Calculated properties

[DFT-r2SCAN] orthorhombic ReCoB in Pnma (remark: not checked against measurements; the lattice has imaginary phonons at 295 K in one or more functionals): Re-s fraction of the projected DOS at the Fermi energy = 1 %, PDOS_Re-d(EF)/ΣPDOS(EF) = 48 %, Co p-orbital share of the PDOS at EF = 1 %, PDOS_Co-d(EF)/ΣPDOS(EF) = 45 %, B-s fraction of the projected DOS at the Fermi energy = 1 %, B p-orbital share of the PDOS at EF = 5 %